{"formula": "TeZn", "sg": "F-43m", "case": "pure shear stress on the (111) plane in the [-1-12] direction", "xc": "DFT (r2SCAN)", "length of the most stretched Zn–Te bond at 35% shear strain [Å]": 3.019}